Simulation summary

HfO2 in Pca21, Mg-Sc pair (MgHf–ScHf), charge 0, spin 1/2, about C1 symmetry, nucleus: Sc with 6 O at 2.02 to 2.26 Å, part of the defect, 4.17 Å from the atom with the most spin by DD-PBE0 on HSE06 geometries (remark: not checked against measurements; a lower, rearranged state exists; the electron may be partly the host's own; the sign means little, as η is near 1) => quadrupole coupling eQVzz/h of ⁴⁵Sc -18.3 MHz